Computed values

formula & system & functional & remark & result \\
\hline
gaseous SnCl3(hfac) & name: trichloro(hexafluoroacetylacetonato)tin & ωB97M-V//ωB97X-D3(BJ) & - & ΔE_relax (cation, neutral geometry → cation geometry) -0.72 eV; E(anion, optimized) − E(anion, neutral geometry) -0.67 eV \\
gaseous La(NH2)(NMe2)2 & name: amidobis(dimethylamido)lanthanum & ωB97M-V//ωB97X-D3(BJ) & - & ΔE_relax (cation, neutral geometry → cation geometry) -0.67 eV; E(anion, optimized) − E(anion, neutral geometry) -0.09 eV \\
gaseous LaH(OiPr)2 & name: hydridodiisopropoxolanthanum & ωB97M-V//ωB97X-D3(BJ) & - & E(cation, rearranged minimum) − E(cation, neutral geometry) -1.70 eV; E(anion, optimized) − E(anion, neutral geometry) -0.04 eV \\
gaseous Cr(CO)5(OH2) & name: aquapentacarbonylchromium & ωB97M-V//ωB97X-D3(BJ) & - & ΔE_relax (cation, neutral geometry → cation geometry) -0.53 eV; anion total energy change from the neutral's equilibrium geometry to its own (a weakly bound complex of fragments) -0.82 eV \\
gaseous CrO2(NEtMe)2 & name: bis(ethylmethylamido)dioxochromium & ωB97M-V//ωB97X-D3(BJ) & spin-contaminated & ΔE_relax (cation, neutral geometry → cation geometry) -0.33 eV \\
gaseous Cu(thd)2 & name: bis(2,2,6,6-tetramethyl-3,5-heptanedionato)copper & ωB97M-V//ωB97X-D3(BJ) & a ground state's spin is unsure & ΔE_relax (cation, neutral geometry → cation geometry) -0.42 eV \\